subsurface S interstitial in CoSi₂(110) (Co/Si termination), 1.2 S atoms/nm², lowest-energy site 2.15–4.3 Å below the surface
functional: rev-vdW-DF2
remark: a host atom moved far off its site
height h of S above the top atoms of the bare surface: -3.89 Å
nearest S–Si separation: 2.09 Å
nearest S–Co separation: 2.12 Å
AIM atomic charge q_S: -1.18 e

S* on Al-terminated Al₃Ta(110), S at its most stable site, 1.4 atoms/nm²
functional: rev-vdW-DF2
height h of S above the top atoms of the bare surface: 1.31 Å
nearest S–Al separation: 2.25 Å
AIM atomic charge q_S: -1.41 e